Calculated properties

Q: What does r2SCAN+rVV10 give for a shorted capacitor with tetragonal (P42/nmc) HfO₂(100) meeting the terminal N plane of TiN(111) at both interfaces (8 cation planes thick, clamped to the polar phase's lattice, pseudocubic indices, fourfold axis in the plane along the polar phase's long axis, rock-salt TiN strained to fit the film, abrupt single-domain model, at the narrower of its two interfaces) (remark: not checked against measurements; an electrode reconstructed; the film reconstructed here)?
A: The areal density of contacts from the film's O to the electrode's Ti is 3.8 per nm², the shortest length of contacts from the film's O to the electrode's Ti is 1.91 Å, the mean length of contacts from the film's O to the electrode's Ti is 1.92 Å, the areal density of contacts from the film's Hf to the electrode's N is 3.8 per nm², the shortest length of contacts from the film's Hf to the electrode's N is 2.03 Å and the mean length of contacts from the film's Hf to the electrode's N is 2.16 Å.

Q: What does r2SCAN give for the calcium–vacancy complex (Ca_Al–Va_N) in wurtzite AlN (in its lowest form at each charge) (remark: not checked against measurements)?
A: The lowest principal value of the elastic dipole (positive if it expands the crystal) (charge +2, Fermi level at the valence band top) is 13.3 eV, the middle principal value of the elastic dipole (positive if it expands the crystal) (charge +2, Fermi level at the valence band top) is 13.8 eV and the highest principal value of the elastic dipole (positive if it expands the crystal) (charge +2, Fermi level at the valence band top) is 23.9 eV.

Q: What does r2SCAN on HSE06 geometries give for Ag on Zn's site next to Mg on Zn's site in wurtzite ZnO [P63mc] (charge 0, spin 1/2, about C1 symmetry, nucleus: O with 3 Zn at 1.94 to 1.99 Å and 1 Ag at 2.08 Å, 2.08 Å from the atom with the most spin) (remark: in a test radical the isotropic part was over 25% off the all-electron value)?
A: The isotropic ¹⁷O hyperfine coupling a is -28.6 MHz and the axial ¹⁷O hyperfine coupling b (A∥ = a + 2b) is -25.5 MHz.

Q: What does r2SCAN give for a Zn atom (bonded to 5 O; 3.75 Å from the defect) at interstitial H (charge -1; as a hydroxyl; nearest metals Zn at 2.2 Å, Zn at 2.5 Å, Zn at 2.6 Å, In at 2.8 Å and In at 2.9 Å) in indium zinc oxide (amorphous, 1 In per 2 Zn) (remark: not checked against measurements; a learned potential made the glass; it may ionize in a larger cell; metals trap two of the electrons, and in HSE06 such forms are almost never as stable as charge +1; without the cell's charged background, about 0.2 eV higher per unit of positive charge; with the core hole its sign may differ)?
A: The initial-state Zn 1s binding-energy shift (relative to its element's mean in the defect-free film) is -0.02 eV and the initial-state Zn 1s binding-energy shift (relative to the same atom without the defect) is 0.03 eV.

Q: What does r2SCAN+rVV10 give for the removal of one surface atom as Ti(g) on reconstructed clean C54-TiSi₂(001) after adsorption of 0.6 N per nm² (1.57 nm² cell) (remark: not checked against measurements; a rebuilt layer, which a real surface needn't reach; an upper bound)?
A: The removal energy (at the easiest site found, with any ligands taken from the surface) is 6.75 eV.

Q: What does rev-vdW-DF2 give for Al(C₂H₅)(iPr-amd) adsorbed on Al-terminated NiAl(100) (iPr-amd: N,N'-diisopropylacetamidinate)?
A: The longest C-N bond length within the adsorbate is 1.57 Å.

Task: estimate the HSE06 ΔSCF on r2SCAN+rVV10 geometries result for an As atom (in a molecule with no bond to the surface; bonded to 3 C) of intact adsorbed AsEt3 on (101) surface of α-cristobalite SiO₂ with a single-silanol density of 4.9 nm⁻² (coverage 0.61 per nm²) (remark: not checked against measurements).
Answer: core-level As 3d5/2 binding-energy shift (relative to As bonded to 3 C in gaseous AsEt3) 0.04 eV

Task: estimate the optB86b-vdW on r2SCAN geometries result for a rhodium substitutional in Cu [Fm3̄m, no. 225] (remark: not checked against measurements).
Answer: solution energy (against bulk Rh) 0.03 eV

Q: What does PBEsol ΔSCF on r2SCAN geometries give for a Ti atom (bonded to 1 C at 2.13 Å, 4 Al at 2.68 to 3.00 Å and 1 Hf at 3.19 Å; 2.9 Å from the defect's centre; in the electrode's outer plane) at F on O's site (2.7 Å into the monoclinic HfO2(001) from the electrode's outer plane) in a stack of metal-insulator-metal stack (monoclinic HfO₂(001), Ti₃AlC(001) electrodes) (remark: atoms' shifts narrowly missed their lab check; one small model of the interface; atoms move off their sites; the stack's own moments are left out)?
A: The core-level Ti 2p binding-energy shift (relative to the same atom without the defect) is -0.27 eV, the initial-state part of the Ti 2p shift (relative to the same atom without the defect) is -0.23 eV and the final-state (screening) part of the Ti 2p shift (relative to the same atom without the defect) is -0.04 eV.

Q: What does HSE06 give for Sc on Hf's site next to a vacancy of O in monoclinic HfO2 [P21/c] (on the O site with 3 Hf neighbours at a mean 2.08 Å, net spin 1 μB at charge +2 and 0 μB at charge +1) (remark: the host also self-traps holes; from an extrapolated curve; such barriers missed their lab check, and real ones can be far lower)?
A: The classical capture barrier from the configuration-coordinate curves (hole capture at charge +1) is 0.19 eV and the Marcus capture barrier (hole capture at charge +1) is 0.21 eV.

Q: What does RPBE give for RuO₂ [P4₂/mnm, no. 136] (rutile-type structure, in shear on (010) along [001], other stresses relaxed)?
A: The true shear stress (at 1.4% shear strain) is 1.55 GPa, the true shear stress (at 3.5% shear strain) is 3.87 GPa, the true shear stress (at 7% shear strain) is 7.67 GPa, the true shear stress (at 10.5% shear strain) is 11.4 GPa, the true shear stress (at 14% shear strain) is 14.9 GPa and the true shear stress (at 17.5% shear strain) is 18.2 GPa.

Task: estimate the PBEsol on HSE06 geometries result for a vanadium substitutional on lanthanum in hexagonal La₂O₃ [P3̄m1, no. 164] (charge 0, spin 1, about C3v symmetry, nucleus: O with 5 La at 2.43 to 2.80 Å, 3.46 Å from the atom with the most spin, mean of 3 alike).
Answer: isotropic ¹⁷O hyperfine coupling a -0.79 MHz, axial ¹⁷O hyperfine coupling b (A∥ = a + 2b) -0.26 MHz, quadrupole coupling eQVzz/h of ¹⁷O 1.07 MHz and net spin on the atom (in its Voronoi cell) 0.003 electrons

Task: estimate the rev-vdW-DF2 result for the bond-breaking step that turns adsorbed CH₂NC into adsorbed CHNC plus hydrogen adatom on Al/Ru-terminated RuAl(110) (remark: not checked against measurements).
Answer: reaction energy (each species adsorbed separately) -0.15 eV

Q: What does HSE06 ΔSCF on r2SCAN geometries give for amorphous indium gallium zinc oxide with an atomic ratio of In:Ga:Zn = 3:1:1 (defect-free, quenched sample 6) (remark: such values missed their lab check; a learned potential made the glass)?
A: The change in the mean binding-energy difference O 1s less In 3d (relative to crystalline In2O3) is -0.02 eV, the change in the mean binding-energy difference O 1s less Ga 2p (relative to crystalline β-Ga2O3) is -0.41 eV and the change in the mean binding-energy difference O 1s less Zn 2p (relative to crystalline ZnO) is -0.30 eV.

Task: estimate the HSE06 on r2SCAN geometries result for a Zn atom (bonded to 4 O; 3.73 Å from the defect) at an O vacancy (charge +2; the missing O was bonded to 4 Zn; nearest metals Zn at 2.1 Å, Zn at 2.4 Å, Zn at 2.5 Å, Zn at 3.1 Å and Zn at 3.2 Å) in indium zinc oxide (amorphous, 1 In per 5 Zn) (remark: such values missed their lab check; a learned potential made the glass; includes a lasting rearrangement of the glass).
Answer: quadrupole coupling C_Q of ⁶⁷Zn 18.2 MHz

Q: What does G0W0@ωB97X-D3(BJ)//ωB97X-D3(BJ) give for gaseous Co(CO)2(NO)(NMe3) (name: dicarbonyl(nitrosyl)(trimethylamine)cobalt) (remark: not checked against measurements; spin-contaminated)?
A: The binding energy of occupied level 1 (counted from the highest, with levels of like energy grouped) is 7.4 eV, the binding energy of occupied level 2 (counted from the highest, with levels of like energy grouped) is 7.5 eV, the binding energy of occupied level 3 (counted from the highest, with levels of like energy grouped) is 8.2 eV, the binding energy of occupied level 4 (counted from the highest, with levels of like energy grouped) is 8.3 eV, the binding energy of occupied level 5 (counted from the highest, with levels of like energy grouped) is 8.3 eV and the binding energy of occupied level 6 (counted from the highest, with levels of like energy grouped) is 8.5 eV.

Task: estimate the harmonic transition-state theory on optB88-vdW//rev-vdW-DF2 result for the reaction MoCp(CO)2(NO)* + O* → Mo(cyclo[CCHCHCHCH])(CO)2(NO)* + OH* on Mo(110) precovered with 4.6 O per nm² (1.75 nm² cell) (remark: the same calculation in rev-vdW-DF2 missed its lab check on clean surfaces' barriers; the barrier may be too high, as the path starts above the reactants' lowest state; may be too fast, as any rise to the separated fragments isn't counted).
Answer: log10 of the forward rate constant in s⁻¹ (200 °C, per site at unit coverages) -16.8, log10 of the forward rate constant in s⁻¹ (300 °C, per site at unit coverages) -11.5 and log10 of the forward rate constant in s⁻¹ (400 °C, per site at unit coverages) -7.8

Q: What does RPBE on r2SCAN+rVV10 geometries give for a shorted capacitor of wurtzite Al0.67Sc0.33N (0001) on Pt(111) and under Au(111) (8 cation planes thick, ordered alloy with zigzag chains of the rarer cation, fcc Pt and fcc Au strained to fit the film, abrupt single-domain model, polarized away from the top interface) (remark: the same calculation in HSE06 missed its lab check)?
A: The electron barrier (interface that the polarization points away from) is 2.05 eV, the electron barrier (interface that the polarization points toward) is 1.88 eV, the hole barrier (interface that the polarization points away from) is 0.85 eV and the hole barrier (interface that the polarization points toward) is 1.02 eV.

Q: What does HSE06 give for the carbon–germanium complex (C_Si–Ge_Si) in β-Si₃N₄ (charge +1, spin 1/2, about C1 symmetry, nucleus: Ge with 4 N at 1.80 to 1.90 Å, part of the defect, 3.34 Å from the atom with the most spin) (remark: the isotropic part lacks core polarization)?
A: The principal ⁷³Ge hyperfine value (smallest in size) is 1.28 MHz, the principal ⁷³Ge hyperfine value (middle in size) is 1.50 MHz and the principal ⁷³Ge hyperfine value (largest in size) is 1.64 MHz.

Task: estimate the r2SCAN result for monoclinic P21/c HfO₂ with 12.5% cation-site Y doping and 3.12% of O sites vacant for charge compensation (clamped to the polar phase's (001) plane at -2% biaxial strain, in its own lowest orientation, one quasi-random Hf28Y4O62 cell) (remark: not checked against measurements).
Answer: shortest edge of the pseudocubic cell 4.967 Å, middle edge of the pseudocubic cell 5.156 Å and longest edge of the pseudocubic cell 5.400 Å

Q: What does optB86b-vdW on r2SCAN geometries give for interstitial Be in Ta2C [P-3m1] (remark: not checked against measurements)?
A: The solution energy (against bulk Be) is 1.70 eV.

Q: What does r2SCAN give for the silicon–oxygen complex (Si_Al–Oᵢ) in alpha-Al₂O₃ (charge -3, C1 symmetry, atom: the defect's O, with 4 Al and 1 O as neighbours) (remark: may depend on the cell's size and k-points)?
A: The on-site force constant (stiffest axis, with all other atoms held) is 30.5 eV/Å², the on-site force constant (middle axis, with all other atoms held) is 21.5 eV/Å² and the on-site force constant (softest axis, with all other atoms held) is 17.3 eV/Å².

Q: What does r2SCAN ΔSCF give for the gallium–phosphorus complex (Ga_Si–P_Si) in 4H-SiC (4H polytype, charge 0, on the Si site with 4 C at 1.89 to 1.90 Å and the Si site with 4 C at 1.88 to 1.89 Å, atom: P with 4 C at 1.78 to 1.83 Å, part of the defect) (remark: such values missed their lab check, which had only other elements)?
A: The core-level P 2p binding-energy shift (relative to P on Si's site at charge +1) is -0.49 eV, the initial-state part of the P 2p shift (relative to P on Si's site at charge +1) is -0.50 eV and the final-state (screening) part of the P 2p shift (relative to P on Si's site at charge +1) is 0.01 eV.

Task: estimate the PBE0-D3(BJ)//ωB97X-D3(BJ) result for the gas-phase protolysis Sc(Me-amd)Cp2 + CH3OH → Sc(Me-amd)(CH3O)Cp + CpH (Me-amd: N,N'-dimethylacetamidinate) (remark: the same calculation in ωB97M-V missed its lab check on activation energies).
Answer: activation enthalpy at 298 K (from separated reactants, singlet path) 35.0 kJ/mol